compound & case & method & remark & result \\
\hline
the aqueous equilibrium [Pd(NO3)(H2O)3]⁺ ⇌ [Pd(NO3)(OH)(H2O)2] + H⁺ & ligand, in any protonation state: nitrate & DLPNO-CCSD(T)/CBS//B3LYP-D4 plus ωB97M-V/SMD solvation with no outer waters and a literature proton hydration energy & the same calculation in ωB97M-V/SMD missed its lab check; the method's mean absolute error on like measurements is 4.4 log units & −log₁₀ Ka (T = 25 °C) 1.2 \\
formation of neutral [YCl2(OH)(H2O)4] plus H2O and H⁺ from the [YCl2(H2O)6]⁺ cation in water & - & r2SCAN-D4/SMD//B3LYP-D4 with no outer waters and a literature proton hydration energy & the same calculation in ωB97M-V/SMD missed its lab check; the method's mean absolute error on like measurements is 4.0 log units & −log₁₀ Ka (T = 25 °C) 9.3 \\
formation of neutral [Zn(OH)2(H2O)3] plus H2O and H⁺ from the [Zn(OH)(H2O)5]⁺ cation in water & - & LC-ωPBE-D3(BJ)/SMD//B3LYP-D4 with no outer waters and a literature proton hydration energy & the same calculation in ωB97M-V/SMD missed its lab check; the method's mean absolute error on like measurements is 4.1 log units & −log₁₀ Ka (T = 25 °C) 8.8 \\
proton dissociation step [Ru(NH3)3(H2O)3]^3+ <=> [Ru(NH3)3(OH)(H2O)2]^2+ + H^+ in water & - & LC-ωPBE-D3(BJ)/SMD//B3LYP-D4 with no outer waters and a literature proton hydration energy & the same calculation in ωB97M-V/SMD missed its lab check; the method's mean absolute error on like measurements is 4.1 log units & −log₁₀ Ka (T = 25 °C) -0.6 \\
reaction [Fe(C3H3O4)(H2O)5]²⁺ ⇌ [Fe(C3H2O4)(H2O)4]⁺ + H2O + H⁺ in aqueous solution & ligand, in any protonation state: malonate & ωB97M-V/SMD//B3LYP-D4 with no outer waters and a literature proton hydration energy & this method missed its lab check; the method's mean absolute error on like measurements is 4.1 log units & −log₁₀ Ka (T = 25 °C) -7.1; ΔrG⦵(25 °C) -40.3 kJ mol⁻¹ \\
aqueous acid–base equilibrium [MoO2F2(H2O)2] ⇌ H⁺ + [MoO2F2(OH)(H2O)]⁻ & - & r2SCAN-D4/SMD//B3LYP-D4 with 12 explicit outer waters & the same calculation in ωB97M-V/SMD missed its lab check; the method's mean absolute error on like measurements is 2.6 log units & −log₁₀ Ka (T = 25 °C) 4.0 \\
the aqueous equilibrium [Mn(NH3)(H2O)5]²⁺ ⇌ [Mn(NH3)(OH)(H2O)4]⁺ + H⁺ & - & PBE0-D3(BJ)/SMD//B3LYP-D4 with 12 explicit outer waters & the same calculation in ωB97M-V/SMD missed its lab check; the method's mean absolute error on like measurements is 2.2 log units & −log₁₀ Ka (T = 25 °C) 7.5 \\
aqueous acid–base equilibrium [SbCl2(OH)(H2O)] ⇌ H⁺ + [SbCl2(OH)2]⁻ & - & LC-ωPBE-D3(BJ)/SMD//B3LYP-D4 with no outer waters and a literature proton hydration energy & the same calculation in ωB97M-V/SMD missed its lab check; the method's mean absolute error on like measurements is 4.1 log units & −log₁₀ Ka (T = 25 °C) 3.1 \\
C6H6O3(aq) ⇌ H⁺(aq) + C6H5O3⁻(aq) & ligand, in any protonation state: maltolate & ωB97M-V/SMD//B3LYP-D4 with 12 explicit outer waters plus a DLPNO-CCSD(T) correction found without them & the method's mean absolute error on like measurements is 1.0 log units & −log₁₀ Ka (T = 25 °C) 7.9 \\
NH2OH(aq) ⇌ H⁺(aq) + NH2O⁻(aq) & ligand, in any protonation state: hydroxylamine & ωB97M-V/SMD//B3LYP-D4 with 12 explicit outer waters & the method's mean absolute error on like measurements is 1.1 log units & −log₁₀ Ka (T = 25 °C) 11.8; ΔrG⦵(25 °C) 67.4 kJ mol⁻¹ \\
aqueous equilibrium [Hf(H2O)8]⁴⁺ ⇌ [Hf(OH)(H2O)7]³⁺ + H⁺ & - & LC-ωPBE-D3(BJ)/SMD//B3LYP-D4 with no outer waters and a literature proton hydration energy & the same calculation in ωB97M-V/SMD missed its lab check; the method's mean absolute error on like measurements is 4.1 log units & −log₁₀ Ka (T = 25 °C) -5.4 \\
H⁺ release on reaction of aqueous [SbF2(OH)2]⁻ with H2O to form [SbF2(OH)3]²⁻ & - & DLPNO-CCSD(T)/CBS//B3LYP-D4 plus ωB97M-V/SMD solvation with no outer waters and a literature proton hydration energy & the same calculation in ωB97M-V/SMD missed its lab check; the method's mean absolute error on like measurements is 4.4 log units & −log₁₀ Ka (T = 25 °C) 25.6 \\
dissociation of [Al(C6H6O7)(H2O)3]⁺ into [Al(C6H5O7)(H2O)3] and H⁺ in aqueous solution & ligand, in any protonation state: citrate & ωB97M-V/SMD//B3LYP-D4 with no outer waters and a literature proton hydration energy & this method missed its lab check; the method's mean absolute error on like measurements is 4.1 log units & −log₁₀ Ka (T = 25 °C) -1.9; ΔrG⦵(25 °C) -10.6 kJ mol⁻¹ \\
aqueous-phase conversion of [VOF4(H2O)]⁻ to [VOF4(OH)]²⁻ with release of H⁺ & - & ωB97M-V/SMD//B3LYP-D4 with 12 explicit outer waters plus a DLPNO-CCSD(T) correction found without them & the same calculation in ωB97M-V/SMD missed its lab check; the method's mean absolute error on like measurements is 1.9 log units; a large T1 diagnostic & −log₁₀ Ka (T = 25 °C) 7.4 \\
aqueous acid–base equilibrium C3H5N2⁺ ⇌ H⁺ + C3H4N2 & ligand, in any protonation state: pyrazole & LC-ωPBE-D3(BJ)/SMD//B3LYP-D4 with no outer waters and a literature proton hydration energy & the same calculation in ωB97M-V/SMD missed its lab check; the method's mean absolute error on like measurements is 3.8 log units & −log₁₀ Ka (T = 25 °C) 2.4 \\
dissociation of [Zn(C5H7O2)(H2O)4]⁺ into [Zn(C5H7O2)(OH)(H2O)3] and H⁺ in aqueous solution & ligand, in any protonation state: acetylacetonate & ωB97M-V/SMD//B3LYP-D4 with no outer waters and a literature proton hydration energy & this method missed its lab check; the method's mean absolute error on like measurements is 4.1 log units & −log₁₀ Ka (T = 25 °C) 9.7; ΔrG⦵(25 °C) 55.2 kJ mol⁻¹ \\
formation of neutral [Si(OH)4] plus H2O and H⁺ from the [Si(OH)3(H2O)2]⁺ cation in water & - & PBE0-D3(BJ)/SMD//B3LYP-D4 with no outer waters and a literature proton hydration energy & the same calculation in ωB97M-V/SMD missed its lab check; the method's mean absolute error on like measurements is 4.1 log units & −log₁₀ Ka (T = 25 °C) -14.9 \\
the aqueous equilibrium [Sb(C4H4O6)(OH)(H2O)] ⇌ [Sb(C4H3O6)(OH)]⁻ + H2O + H⁺ & ligand, in any protonation state: L-tartrate & LC-ωPBE-D3(BJ)/SMD//B3LYP-D4 with no outer waters and a literature proton hydration energy & the same calculation in ωB97M-V/SMD missed its lab check; the method's mean absolute error on like measurements is 4.1 log units & −log₁₀ Ka (T = 25 °C) 3.9 \\
aqueous acid–base equilibrium [SnCl(OH)3(H2O)2] ⇌ H⁺ + [SnCl(OH)4(H2O)]⁻ & - & ωB97M-V/SMD//B3LYP-D4 with 12 explicit outer waters plus a DLPNO-CCSD(T) correction found without them & the same calculation in ωB97M-V/SMD missed its lab check; the method's mean absolute error on like measurements is 1.9 log units & −log₁₀ Ka (T = 25 °C) 6.0 \\
aqueous equilibrium C10H13N2O8³⁻ ⇌ C10H12N2O8⁴⁻ + H⁺ & ligand, in any protonation state: ethylenediaminetetraacetate & PBE0-D3(BJ)/SMD//B3LYP-D4 with no outer waters and a literature proton hydration energy & the same calculation in ωB97M-V/SMD missed its lab check; the method's mean absolute error on like measurements is 3.8 log units & −log₁₀ Ka (T = 25 °C) 17.5 \\
reaction [Ga(C3H3O4)(H2O)5]²⁺ ⇌ [Ga(C3H2O4)(H2O)4]⁺ + H2O + H⁺ in aqueous solution & ligand, in any protonation state: malonate & PBE0-D3(BJ)/SMD//B3LYP-D4 with no outer waters and a literature proton hydration energy & the same calculation in ωB97M-V/SMD missed its lab check; the method's mean absolute error on like measurements is 4.1 log units & −log₁₀ Ka (T = 25 °C) -2.7 \\
formation of [AlF3(OH)]⁻ from [AlF3(H2O)3] in aqueous solution with release of 2 H2O and one H⁺ & - & PBE0-D3(BJ)/SMD//B3LYP-D4 with no outer waters and a literature proton hydration energy & the same calculation in ωB97M-V/SMD missed its lab check; the method's mean absolute error on like measurements is 4.1 log units & −log₁₀ Ka (T = 25 °C) 0.4 \\
the aqueous equilibrium [SbCl(OH)5]⁻ ⇌ [SbOCl(OH)4]²⁻ + H⁺ & - & LC-ωPBE-D3(BJ)/SMD//B3LYP-D4 with no outer waters and a literature proton hydration energy & the same calculation in ωB97M-V/SMD missed its lab check; the method's mean absolute error on like measurements is 4.1 log units & −log₁₀ Ka (T = 25 °C) 22.6 \\
the aqueous equilibrium [Ag(C3H4N2)(H2O)3]⁺ ⇌ [Ag(C3H4N2)(OH)] + 2 H2O + H⁺ & ligand, in any protonation state: pyrazole & DLPNO-CCSD(T)/CBS//B3LYP-D4 plus ωB97M-V/SMD solvation with no outer waters and a literature proton hydration energy & the same calculation in ωB97M-V/SMD missed its lab check; the method's mean absolute error on like measurements is 4.4 log units & −log₁₀ Ka (T = 25 °C) 6.7 \\
dissociation equilibrium [Sr(NH3)(H2O)8]²⁺ ⇄ H⁺ + [Sr(NH3)(OH)(H2O)5]⁺ + 2 H2O in aqueous medium & - & LC-ωPBE-D3(BJ)/SMD//B3LYP-D4 with no outer waters and a literature proton hydration energy & the same calculation in ωB97M-V/SMD missed its lab check; the method's mean absolute error on like measurements is 4.1 log units & −log₁₀ Ka (T = 25 °C) 15.2 \\
aqueous acid–base equilibrium [Fe(C6H5O7)(H2O)3] ⇌ H⁺ + [Fe(C6H5O7)(OH)(H2O)2]⁻ & ligand, in any protonation state: citrate & r2SCAN-D4/SMD//B3LYP-D4 with no outer waters and a literature proton hydration energy & the same calculation in ωB97M-V/SMD missed its lab check; the method's mean absolute error on like measurements is 4.0 log units & −log₁₀ Ka (T = 25 °C) 3.8 \\
the aqueous equilibrium C6H6O2 ⇌ C6H5O2⁻ + H⁺ & ligand, in any protonation state: catecholate & ωB97M-V/SMD//B3LYP-D4 with 12 explicit outer waters plus a DLPNO-CCSD(T) correction found without them & the method's mean absolute error on like measurements is 1.0 log units & −log₁₀ Ka (T = 25 °C) 9.8 \\
aqueous acid–base equilibrium [NbO(C2O4)(OH)(H2O)2] ⇌ H⁺ + [NbO(C2O4)(OH)2(H2O)]⁻ & ligand, in any protonation state: oxalate & ωB97M-V/C-PCM//B3LYP-D4 with no outer waters and a literature proton hydration energy & the same calculation in ωB97M-V/SMD missed its lab check & −log₁₀ Ka (T = 25 °C) -6.3 \\
dissociation of aqueous [Pd(C3H4N2)(H2O)3]²⁺ into [Pd(C3H4N2)(OH)(H2O)2]⁺ and H⁺ & ligand, in any protonation state: pyrazole & r2SCAN-D4/SMD//B3LYP-D4 with no outer waters and a literature proton hydration energy & the same calculation in ωB97M-V/SMD missed its lab check; the method's mean absolute error on like measurements is 4.0 log units & −log₁₀ Ka (T = 25 °C) -2.2 \\
acid–base equilibrium C4H5O4⁻ ⇌ H⁺ + C4H4O4²⁻ in aqueous medium & ligand, in any protonation state: succinate & ωB97M-V/C-PCM//B3LYP-D4 with no outer waters and a literature proton hydration energy & the same calculation in ωB97M-V/SMD missed its lab check & −log₁₀ Ka (T = 25 °C) 11.5 \\
proton dissociation step [Ir(NH3)(H2O)5]^3+ <=> [Ir(NH3)(OH)(H2O)4]^2+ + H^+ in water & - & ωB97M-V/SMD//B3LYP-D4 with 12 explicit outer waters & this method missed its lab check; the method's mean absolute error on like measurements is 1.6 log units & −log₁₀ Ka (T = 25 °C) 4.2; ΔrG⦵(25 °C) 24.1 kJ mol⁻¹ \\
dissociation of aqueous [Ga(HO2)(H2O)5]²⁺ into [Ga(HO2)(OH)(H2O)4]⁺ and H⁺ & ligand, in any protonation state: peroxide & LC-ωPBE-D3(BJ)/SMD//B3LYP-D4 with no outer waters and a literature proton hydration energy & the same calculation in ωB97M-V/SMD missed its lab check; the method's mean absolute error on like measurements is 4.1 log units & −log₁₀ Ka (T = 25 °C) 0.9 \\